crystal & symmetry & case & method & remark & result \\
\hline
alpha-Al$_2$O$_3$ & - & Ag$_\text{Al}$, charge -1, spin 1/2, about C1 symmetry, nucleus: O with 3 Al at 1.80 to 1.92 Å and 1 Ag at 2.27 Å, 2.27 Å from the atom with the most spin & HSE & - & isotropic ¹⁷O hyperfine coupling a -17.3 MHz; axial ¹⁷O hyperfine coupling b (A∥ = a + 2b) -9.26 MHz; quadrupole coupling eQVzz/h of ¹⁷O 2.31 MHz; field-gradient asymmetry η 0.75; net spin on the atom (in its Voronoi cell) 0.049 electrons; net s spin on the atom (in its PAW sphere) 0.002 electrons \\
o-HfO$_2$ & Pca2$_1$, #29 & La$_\text{Hf}$, charge +2, spin 3/2, about C1 symmetry, nucleus: O with 3 Hf at 2.14 to 2.27 Å and 1 O at 2.29 Å, with the most spin & PBEsol on HSE06 geometries & a lower, rearranged state exists; the ground state is unsure; the defect's images may have set the spin's place; the electron may be partly the host's own & isotropic ¹⁷O hyperfine coupling a -11.0 MHz; axial ¹⁷O hyperfine coupling b (A∥ = a + 2b) -23.5 MHz; quadrupole coupling eQVzz/h of ¹⁷O -6.09 MHz; net spin on the atom (in its Voronoi cell) 0.481 electrons \\
monoclinic ZrO2 & P21/c & Mg on Zr's site next to N on O's site, charge 0, spin 1/2, on the O site with 3 Zr at a mean 2.09 Å, about C1 symmetry, nucleus: O with 1 N at 1.37 Å, 1 Mg at 2.16 Å and 1 Zr at 2.22 Å, 1.37 Å from the atom with the most spin & r²SCAN on HSE06 geometries & in a test radical the isotropic part was over 25% off the all-electron value & isotropic ¹⁷O hyperfine coupling a -31.4 MHz; axial ¹⁷O hyperfine coupling b (A∥ = a + 2b) -32.7 MHz \\